Simulation summary

rev-vdW-DF2 run on Cu2Ga2HfZr (#187), P-6m2-ordered, unlike-pair fraction 25% (remark: doubtful: it includes the strain energy of another functional's geometry) finished: E_rel (reference: P-6m2 ordering, 50% unlike pairs) = -11.92 meV/atom